DFT (r2SCAN) gives tetragonal Gd₂Ge₂In in P4/mbm, No. 127 a total magnetic moment per atom of 0.00 μB/atom.
r²SCAN+U predicts that triclinic F₇Li₄Mn in P-1, No. 2 has a total magnetic moment per atom of 0.00 μB/atom.
DFT (r2SCAN) gives hexagonal Al₃LaMn₂ in P6/mmm, No. 191 a total magnetic moment per atom of 1.20 μB/atom.
r²SCAN+rVV10 gives hexagonal CsNpSe₂ in P6₃/mmc, No. 194 a total magnetic moment per atom of 1.00 μB/atom.
r²SCAN+U gives orthorhombic Co₃FO₅ in Pmn2₁, No. 31 a total magnetic moment per atom of 0.22 μB/atom.
r²SCAN+rVV10 predicts that hexagonal MnMoSe₄ in P-6m2, No. 187 has a total magnetic moment per atom of 0.00 μB/atom.
r²SCAN+U predicts that orthorhombic Ag₂CuO₂ in Immm, No. 71 has a total magnetic moment per atom of 0.00 μB/atom.
DFT (r2SCAN) gives rhombohedral O₈Pd₄Sr in R-3m, No. 166 a total magnetic moment per atom of 0.00 μB/atom.